We ran PET-OMat-S (machine-learned potential) on Ni4AuAgIn6 [P2/m] and found that its wavenumber of the lowest-lying optical phonon at the Brillouin zone centre (negative if imaginary) is 35.71 cm⁻¹. When ScNi₂ [Fd3̄m] (at 10 GPa) is calculated with PET-MAD-S 1.6 (machine-learned potential), the wavenumber of the lowest-lying optical phonon at the Brillouin zone centre (negative if imaginary) is 130.6 cm⁻¹. When C10H4F3NO2S [P21/c] (at 4 GPa) is calculated with rVV10, the wavenumber of the lowest-lying optical phonon at the Brillouin zone centre (negative if imaginary) is 24.27 cm⁻¹. We ran DFT (PBEsol) on ScAgZnAl [F-43m] and found that its wavenumber of the lowest-lying optical phonon at the Brillouin zone centre (negative if imaginary) is 121.0 cm⁻¹.